DFT results

r2SCAN+U shifted to the HSE06 gap predicts that CrF5K2 [No. 15] has an index of refraction along c at a wavelength of 589 nm of 1.45, a refractive index along a* (λ = 589 nm) of 1.47 and a refractive index for 589 nm light polarised parallel to the b-axis of 1.47.
r2SCAN+rVV10 shifted to the HSE06 gap gives Cl5Pd [No. 2] a real part of the refractive index at 589 nm with the electric field 39° off the a axis of 2.55, a RI at 589 nm (50° from the c axis) of 2.28 and a RI at 589 nm (40° from the c axis) of 2.92.
r2SCAN+rVV10 shifted to the HSE06 gap gives C10H18CuN2O8 [P21/c] a refractive index (589 nm, nearly ⊥ bc plane) of 1.52, a RI at 589 nm (10° from the c axis) of 1.76 and a refractive index for 589 nm light polarised parallel to the b-axis of 1.78.
r2SCAN shifted to the HSE06 gap gives AlMnSi [No. 62] an index of refraction for a-polarized light (589 nm) of 4.34, a refractive index for 589 nm light polarised parallel to the b-axis of 4.29 and an index of refraction along c at a wavelength of 589 nm of 4.54.
r2SCAN+rVV10 shifted to the HSE06 gap predicts that Br5LiPbRb2 [No. 36] has an index of refraction for a-polarized light (589 nm) of 1.93, a refractive index for 589 nm light polarised parallel to the b-axis of 1.94 and an index of refraction along c at a wavelength of 589 nm of 1.89.
r2SCAN shifted to the HSE06 gap gives B2MgO5Sr [No. 14] an index of refraction for a-polarized light (589 nm) of 1.62, a refractive index for 589 nm light polarised parallel to the b-axis of 1.68 and an index of refraction at 589 nm for light polarized perpendicular to the ab-plane of 1.68.
r2SCAN+U shifted to the HSE06 gap gives C-type FeO9P3 a refractive index for 589 nm light polarised parallel to the b-axis of 1.68, a real part of the refractive index at 589 nm with the electric field 58° off the a axis of 1.69 and a RI at 589 nm (21° from the c axis) of 1.71.
r2SCAN+rVV10 shifted to the HSE06 gap predicts that C5H7Cl2NO2 [No. 14] has a refractive index for 589 nm light polarised parallel to the b-axis of 1.67, a RI at 589 nm (45° from the c axis) of 1.73 and a real part of the refractive index at 589 nm with the electric field 30° off the a axis of 1.95.
r2SCAN+rVV10 shifted to the HSE06 gap predicts that F2HPS [No. 14] has a RI at 589 nm (41° from the c axis) of 1.63, a refractive index for 589 nm light polarised parallel to the b-axis of 1.73 and a real part of the refractive index at 589 nm with the electric field 32° off the a axis of 1.86.
r2SCAN shifted to the HSE06 gap predicts that Cs2F5Pt [No. 123] has a refractive index for 589 nm light polarised normal to the c axis of 1.56 and an index of refraction along c at a wavelength of 589 nm of 3.35.
r2SCAN+rVV10 shifted to the HSE06 gap predicts that FH [No. 63] has an index of refraction for a-polarized light (589 nm) of 1.31, a refractive index for 589 nm light polarised parallel to the b-axis of 1.39 and an index of refraction along c at a wavelength of 589 nm of 1.28.
r2SCAN shifted to the HSE06 gap gives Cs2F4IrO2 [No. 12] a RI at 589 nm (50° from the c axis) of 1.62, an index of refraction at 36° to the b-axis for a wavelength of 589 nm of 1.79 and a real part of the refractive index at 589 nm with the electric field 33° off the a axis of 2.40.
r2SCAN shifted to the HSE06 gap gives CdMgS2 [No. 12] a refractive index (589 nm, nearly ⊥ bc plane) of 2.57, a refractive index for 589 nm light polarised parallel to the b-axis of 2.59 and a RI at 589 nm (7° from the c axis) of 2.61.
r2SCAN shifted to the HSE06 gap predicts that Tm2Cu(SO4)2(TeO3)2 [P-1] has a RI at 589 nm (34° from the c axis) of 1.74, an index of refraction at 55° to the b-axis for a wavelength of 589 nm of 1.81 and a real part of the refractive index at 589 nm with the electric field 6° off the a axis of 1.83.
r2SCAN+rVV10 shifted to the HSE06 gap predicts that C9H10N2O [No. 2] has a real part of the refractive index at 589 nm with the electric field 22° off the a axis of 1.58, an index of refraction at 9° to the b-axis for a wavelength of 589 nm of 1.94 and a RI at 589 nm (57° from the c axis) of 2.13.
r2SCAN+rVV10 shifted to the HSE06 gap gives ClCoTe [No. 12] a real part of the refractive index at 589 nm with the electric field 49° off the a axis of 3.62, a refractive index for 589 nm light polarised parallel to the b-axis of 4.16 and a RI at 589 nm (23° from the c axis) of 5.49.
r2SCAN+rVV10 shifted to the HSE06 gap predicts that Br6CsLaSn [No. 149] has a refractive index for 589 nm light polarised normal to the c axis of 1.93 and an index of refraction along c at a wavelength of 589 nm of 1.88.
r2SCAN+rVV10 shifted to the HSE06 gap gives C14H12ClN3OS [P-1] a real part of the refractive index at 589 nm with the electric field 33° off the a axis of 1.57, a RI at 589 nm (54° from the c axis) of 2.03 and a RI at 589 nm (37° from the c axis) of 2.21.
r2SCAN+U shifted to the HSE06 gap gives Li3NiOF3 [P4/mmm] a refractive index for 589 nm light polarised normal to the c axis of 1.67 and an index of refraction along c at a wavelength of 589 nm of 1.54.
r2SCAN+U shifted to the HSE06 gap gives Ba3Mo2O9Ti [No. 5] a real part of the refractive index at 589 nm with the electric field 39° off the a axis of 1.08, a refractive index for 589 nm light polarised parallel to the b-axis of 2.19 and a RI at 589 nm (38° from the c axis) of 2.29.
r2SCAN+rVV10 shifted to the HSE06 gap predicts that Br2Cs2Se2U [No. 139] has a refractive index for 589 nm light polarised normal to the c axis of 2.67 and an index of refraction along c at a wavelength of 589 nm of 1.92.
r2SCAN+rVV10 shifted to the HSE06 gap gives P-AuBr a refractive index for 589 nm light polarised normal to the c axis of 2.65 and an index of refraction along c at a wavelength of 589 nm of 2.50.
r2SCAN+rVV10 shifted to the HSE06 gap predicts that C4H6S3 [P21/c] has a refractive index (589 nm, nearly ⊥ bc plane) of 1.94, a refractive index for 589 nm light polarised parallel to the b-axis of 2.10 and a RI at 589 nm (4° from the c axis) of 2.13.
r2SCAN shifted to the HSE06 gap predicts that B4Mg [No. 62] has an index of refraction for a-polarized light (589 nm) of 3.27, a refractive index for 589 nm light polarised parallel to the b-axis of 4.00 and an index of refraction along c at a wavelength of 589 nm of 3.21.